DFT results

[DFT-r2SCAN] Mo self-diffusion along the Σ3 (110) twist grain boundary in bcc Mo (remark: this method missed its lab check): energy required to form a Mo vacancy = 2.70 eV, energy required to form a Mo self-interstitial = 6.54 eV